When the (010) surface of Au5Ag4In2 [Pbam] (9.3 Å film) is calculated with TASK (remark: doubtful), the density of states within about 0.2 eV of the Fermi level is 0.233 states/eV per atom. When VMoFe2 [P4/mmm] is calculated with r2SCAN, the density of states within about 0.2 eV of the Fermi level is 0.480 states/eV per atom, the mean Fermi velocity is 4.013 10⁵ m/s, the shear modulus (Hill average) is 123.4 GPa, the Young's modulus (Hill average) is 321.5 GPa, the elastic constant C11 is 504.9 GPa and the elastic constant C12 is 147.1 GPa. We ran HSE06 on a slab model of the (001) surface of Y₅GeTe₄ (about 9 Å thick) and found that its density of states within about 0.2 eV of the Fermi level is 0.376 states/eV per atom. We ran rev-vdW-DF2 on the (11-20) face of Nb₂GaC MAX phase [P6₃/mmc] (7.8 Å film) and found that its density of states within about 0.2 eV of the Fermi level is 0.652 states/eV per atom. When Sc4Co2Cu [R-3m] is calculated with r2SCAN+rVV10, the density of states within about 0.2 eV of the Fermi level is 0.632 states/eV per atom. We ran PBEsol on KTmS2 [R-3m] and found that its density of states within about 0.2 eV of the Fermi level is 2.129 states/eV per atom, its mean Fermi velocity is 0.475 10⁵ m/s, its spin polarisation near the Fermi level is -95.41 % and its largest spin moment on one atom is 1.670 μB. We ran LDA on the (110) face of tetragonal Ti₃NbFe₂ [P4/mmm] (10.4 Å film) and found that its density of states within about 0.2 eV of the Fermi level is 0.846 states/eV per atom. We ran PBEsol on the (110) surface of Sc3RhCo2 [P4/mmm] (8.8 Å film) and found that its density of states within about 0.2 eV of the Fermi level is 0.815 states/eV per atom and its largest spin moment on one atom is 0.000 μB.